Simulation summary

PtPd₂C₂ (space group C2), -1.5% biaxial strain in the (010) plane | GGA-PBEsol | DOS near EF (about ±0.2 eV) 0.425 states/eV per atom | strain energy 3.096 meV/atom | ⟨σ∥⟩ (tension positive) -2.881 GPa
Ni₂PtCo₃ (space group P3m1) | MS-PBEl | DOS near EF (about ±0.2 eV) 0.780 states/eV per atom | spin polarization ratio near the Fermi energy -60.55 % | max. atomic spin moment ms 1.866 μB
SnBa₂GeO₆ (space group P4/mmm), +2.4% biaxial strain in the (001) plane, other dimensions held | optB86b-vdW | DOS near EF (about ±0.2 eV) 0.208 states/eV per atom
GaIn₃N₃Sb (space group P3m1), +1.5% uniaxial strain along [0001] | LAK | DOS near EF (about ±0.2 eV) 0.160 states/eV per atom
FeNiGa2 (space group P4/mmm) | r²SCAN | DOS near EF (about ±0.2 eV) 0.428 states/eV per atom | average Fermi velocity 3.558 10⁵ m/s
InGa3N2As2 (space group Cmm2) | vdW-DF2 | DOS near EF (about ±0.2 eV) 0.164 states/eV per atom
In₂Pd₂AgAu (space group P3m1), +3% biaxial strain in the (0001) plane, other dimensions held | r²SCAN | DOS near EF (about ±0.2 eV) 0.379 states/eV per atom | ⟨σ∥⟩ (tension positive) 7.677 GPa
Ni₇Mn (space group Fm-3m) | GGA-PBEsol | DOS near EF (about ±0.2 eV) 1.245 states/eV per atom | spin polarization ratio near the Fermi energy -55.18 % | max. atomic spin moment ms 3.162 μB